First-principles data

WC predicts that Sn3PtSe4S4 in C2/m (remark: doubtful: it includes the strain energy of another functional's geometry) has a formation energy referenced to the R-3m phases of Sn3PtS8 and Sn3PtSe8 of 2.534 meV atom⁻¹.